Computed values

Compound; Symmetry; System; Functional; Remark; Result
InLiC; F-43m; -; PBEsol+D3(BJ); doubtful: the gap is so narrow that the bands may be inverted; electron effective mass m* 0.04 m₀
Lu2PdAg; P4/mmm; +1% uniaxial strain along [110]; DFT (r2SCAN); -; average strain perpendicular to the loading direction -0.315 %
Li2SrGeS2Se2; C2; +1% equibiaxial strain in (001); DFT-PBEsol; -; static dielectric constant κ 10.7
γ-Rh2SrAs2; -; uniaxial strain ∥ [001]: +1.2%; DFT-PBEsol; -; "average DOS within approximately ±0.2 eV of the Fermi level 0.591 states/eV per atom; strain energy 0.287 meV atom⁻¹; σ_uniaxial (tensile > 0) 0.592 GPa"